Computed values

ordered TiSb0.5P0.5 (R3m)
functional: r²SCAN
reflectivity (450 nm): 45 %
reflectivity (550 nm): 47 %
reflectivity (633 nm): 49 %
reflectivity (650 nm): 50 %